First-principles data

compound; system; functional; remark; quadrupole coupling C_Q of ²H [MHz]; field-gradient asymmetry η
amorphous phase of InGaZnO4 (270 K/ps quench); "H atom (of a hydroxyl; nearest O at 0.974 and 1.82 Å; its O has Ga at 1.86 Å (which has 4 O)) at interstitial H (charge -1; as a hydroxyl; nearest metals Ga at 2.2 Å, Ga at 2.3 Å, Ga at 2.6 Å, Zn at 2.7 Å and Ga at 2.8 Å)"; r2SCAN meta-GGA; "such values missed their lab check, which had only other elements; a learned potential made the glass; metals trap two of the electrons, and in HSE06 such forms are almost never as stable as charge +1; includes a lasting rearrangement of the glass"; 0.263; 0.12